Simulation summary

Q: What does M05-2X give for Se substituting for Cl (2-fold site) in CsSrCl3 (space group P4/mbm) (1 in 18) (remark: doubtful)?
A: The calculated width of the largest electronic gap close to EF is 4.468 eV.

Q: What does sX-LDA give for KTeOF₃ (space group P2₁, no. 4)?
A: The calculated width of the largest electronic gap close to EF is 5.493 eV and the calculated E_LUMO − E_HOMO is 5.493 eV.